DFT results

HSE06 run on aluminum indium phosphide AlIn5P6 (P-31m) (remark: doubtful: the cell and its end members may not have kept one structure) finished: energy of mixing from AlP and InP in the P63/mmc structure = 34.84 meV/atom